Simulation summary

Compound & Symmetry & System & Method & out-of-plane strain normal to (0001) [%] \\
\hline
InVTe₃ & P3m1, no. 156 & (0001) biaxial strain, ε = +2% & PBE+D3(BJ) & -1.341 \\
Nb7Co6 & R-3m & +2% biaxial strain in the (0001) plane & PBEsol & -1.560 \\
CrMoCN & P3m1, no. 156 & (0001) biaxial strain, ε = -1% & PBEsol & 1.022 \\
TaNb₄P₅ & P6̄m2, no. 187 & (0001) biaxial strain, ε = -1% & PBEsol & 0.691 \\
TaCuS₂ & P6₃mc, no. 186 & (0001) biaxial strain, ε = -1.5% & PBE & 1.092 \\
Ga₃AlO₆ & R3, no. 146 & (0001) biaxial strain, ε = +0.8% & r2SCAN & -0.547 \\
ZrTaCN & R3m, no. 160 & (0001) biaxial strain, ε = +3% & PBE & -2.190 \\
In₄Se₃S & P3m1, no. 156 & (0001) biaxial strain, ε = +1% & PBE+D3(BJ) & -0.807 \\
Hf₅AlSiC₃ & R3m, no. 160 & (0001) biaxial strain, ε = +2% & PBEsol & -1.222 \\
Nb5MoC3N3 & P3m1 & -1.5% biaxial strain in the (0001) plane & r2SCAN & 0.817 \\
MnCoSn₂O₆ & R3, no. 146 & (0001) biaxial strain, ε = -2.4% & PBEsol & 2.692 \\
KAs₄O₆I & P6/mmm, no. 191 & (0001) biaxial strain, ε = +1% & PBE & -0.647 \\